Simulation summary

Formula & Space group & Case & Theory & Static ε$_{r}$ & experiment \\
\hline
2H-SiC & P63mc & +2.25% shear strain between [0001] and [1-100] & GGA-PBEsol & 10.6 & unstrained SiC (4H, P63mc): static permittivity = 10 (300 K) \\
MgGaAlSe4 & I-4 & - & r²SCAN & 8.0 & - \\
beta-Si3N4 & P63/m & started as P63/m & GGA-PBEsol & 8.2 & static permittivity = 7.9 (ceramic, hot-pressed, at 10 GHz) \\
α-LiAlO$_{2}$ & R$\bar{3}$m, no. 166 & - & GGA-PBE & 12.4 & - \\